First-principles data

Formula	Case	Method	Remark	Computed doping-induced band gap change between the host-like band edges [eV]
W-doped Zn₂SnO₄ (P₄₁₂₂) with 3.12% of the Zn sites substituted (7.7×10²⁰ cm⁻³)	r2SCAN cell dimensions of the dopant-free crystal, periodic neutral dopants on 6-coordinate sites with O ligands, local point group 2, spin-orbit effects excluded	LAK on r2SCAN geometries	the same calculation in HSE06 missed its lab check	0.043
In2O3 (Ia-3) with Ce on 6.25% of the In sites (1.9×10²¹ cm⁻³)	periodic array of neutral dopants, site beside 6 O, at the undoped r2SCAN lattice, site symmetry 2, no spin-orbit coupling	HSE06 on r2SCAN geometries	this method missed its lab check; another form is close in energy, and other methods may prefer it; dopant states pin the Fermi level, so the carrier count is an estimate	0.294
heavily doped ZnTe (F-43m) with 1.56% substitution of Te by Br ([Br] = 2.8×10²⁰ cm⁻³)	ordered neutral dopants, r2SCAN+rVV10 lattice parameters of the pristine host, spin-orbit coupling neglected	LAK on r2SCAN geometries	the same calculation in HSE06 missed its lab check	-0.146
heavily doped GaSb (F-43m) with 3.12% substitution of Ga by Be ([Be] = 5.5×10²⁰ cm⁻³)	ordered neutral dopants, r2SCAN+rVV10 lattice parameters of the pristine host, spin-orbit coupling neglected	TASK on r2SCAN geometries	the same calculation in HSE06 missed its lab check	0.044